DFT results

We ran ωB97M-V//ωB97X-D3(BJ) on the reaction IrS₃⁺(g, rearranged) → IrS₂(g) + S⁺(g) (remark: not checked against measurements; unsure, as CCSD(T) disagrees; spin-contaminated; lacks the spin-orbit correction) and found that its E_diss at 0 K is 5.46 eV.
We ran ωB97M-V//ωB97X-D3(BJ) on the reaction RuF₂(CO)₂⁺(g) → RuF(CO)₂⁺(g) + F(g) (remark: not checked against measurements; a ground state's spin is unsure) and found that its E_diss at 0 K is 3.37 eV.
When the gas-phase dissociation NClBr2⁺ → NBr2 + Cl⁺ is calculated with ωB97M-V//ωB97X-D3(BJ) (remark: not checked against measurements), the E_diss at 0 K is 5.47 eV.
When the gas-phase dissociation SiH2(OiPr)⁺ → SiH(OiPr) + H⁺ is calculated with ωB97M-V//ωB97X-D3(BJ) (remark: not checked against measurements), the E_diss at 0 K is 8.94 eV.
When gas-phase elimination of an atomic chlorine anion from TaClBr₃⁻ to leave TaBr₃ is calculated with ωB97M-V//ωB97X-D3(BJ) (remark: not checked against measurements; a ground state's spin is unsure), the E_diss at 0 K is 3.03 eV.
When the gas-phase dissociation ZrF4(C2H4)⁺ (in loosely held pieces) → ZrF3(C2H4)⁺ + F is calculated with ωB97M-V//ωB97X-D3(BJ) (remark: not checked against measurements), the E_diss at 0 K is 2.96 eV.
When elimination of a neutral Y atom from gaseous Y(SH)⁻ to form SH⁻ is calculated with ωB97M-V//ωB97X-D3(BJ) (remark: not checked against measurements; an atom's spin-orbit lowering may be too small), the E_diss at 0 K is 2.06 eV.
When the gas-phase fragmentation of precursor ion AsH(NH₂)⁺ to product ion AsH⁺ and neutral NH₂ is calculated with ωB97M-V//ωB97X-D3(BJ) (remark: not checked against measurements), the E_diss at 0 K is 4.84 eV.
When gas-phase elimination of an atomic fluorine anion from GeF₂I₂⁻ to leave GeFI₂ is calculated with ωB97M-V//ωB97X-D3(BJ) (remark: not checked against measurements), the E_diss at 0 K is 4.00 eV.
We ran ωB97M-V//ωB97X-D3(BJ) on the gas-phase dissociation GeCl3(OEt)⁻ → GeCl3⁻ + OEt (remark: not checked against measurements; a structure keeps a stray imaginary mode) and found that its E_diss at 0 K is 1.32 eV.
When the gas-phase dissociation InClBr2⁻ → InBr2 + Cl⁻ is calculated with ωB97M-V//ωB97X-D3(BJ) (remark: not checked against measurements), the E_diss at 0 K is 2.50 eV.
We ran ωB97M-V//ωB97X-D3(BJ) on gas-phase elimination of an atomic fluorine anion from C₂F₅COF⁻ to leave CF₃CF₂CO (parent molecule: pentafluoropropionyl fluoride) (remark: not checked against measurements) and found that its E_diss at 0 K is 2.39 eV.
We ran ωB97M-V//ωB97X-D3(BJ) on the dissociation of gaseous RuBr₂(CO)₄⁺ into RuBr(CO)₄ and Br⁺ (remark: not checked against measurements) and found that its E_diss at 0 K is 5.75 eV.
We ran ωB97M-V//ωB97X-D3(BJ) on the gas-phase dissociation AlMe2Cl⁺ → AlMe2⁺ + Cl (remark: not checked against measurements) and found that its E_diss at 0 K is 1.86 eV.
When In(NH₂)₂⁻ formation by gas-phase elimination of atomic H from InH(NH₂)₂⁻ is calculated with ωB97M-V//ωB97X-D3(BJ) (remark: not checked against measurements), the E_diss at 0 K is 1.56 eV.
When the gas-phase dissociation Hf(tBu)(OMe)3⁺ → Hf(tBu)(OMe)2⁺ + OCH3 is calculated with ωB97M-V//ωB97X-D3(BJ) (remark: not checked against measurements), the E_diss at 0 K is 3.82 eV.
When GaCl⁻ formation by gas-phase elimination of atomic H from GaHCl⁻ is calculated with ωB97M-V//ωB97X-D3(BJ) (remark: not checked against measurements), the E_diss at 0 K is 2.75 eV.
When the gas-phase dissociation CuCl(vtms)⁺ (rearranged) → Cu(vtms)⁺ (rearranged) + Cl (vtms: vinyltrimethylsilane) is calculated with ωB97M-V//ωB97X-D3(BJ) (remark: not checked against measurements; the double hybrid and the other functionals disagree), the E_diss at 0 K is 1.71 eV.
We ran ωB97M-V//ωB97X-D3(BJ) on the gas-phase dissociation iPrNH2⁺ → CH3CHNH2 + CH3⁺ (parent molecule: isopropylamine) (remark: not checked against measurements) and found that its E_diss at 0 K is 4.59 eV.
We ran ωB97M-V//ωB97X-D3(BJ) on the gas-phase dissociation MeCHO⁺ → CH2CHO + H⁺ (parent molecule: acetaldehyde) (remark: not checked against measurements) and found that its E_diss at 0 K is 7.41 eV.
When the reaction MoOCl₄⁺(g) → MoOCl₃⁺(g) + Cl(g) is calculated with ωB97M-V//ωB97X-D3(BJ) (remark: not checked against measurements), the E_diss at 0 K is 0.49 eV.
When OsF₄⁻ formation by gas-phase elimination of atomic O from OsOF₄⁻ is calculated with ωB97M-V//ωB97X-D3(BJ) (remark: not checked against measurements), the E_diss at 0 K is 3.96 eV.
We ran ωB97M-V//ωB97X-D3(BJ) on the gas-phase dissociation ZnH(tBu)⁻ → Zn(tBu) + H⁻ (remark: not checked against measurements; the ion is at best metastable) and found that its E_diss at 0 K is 2.12 eV.
We ran ωB97M-V//ωB97X-D3(BJ) on bond cleavage in isolated RhCl(CO)₂⁻ giving RhCl(CO)⁻ + CO (remark: not checked against measurements) and found that its E_diss at 0 K is 1.09 eV.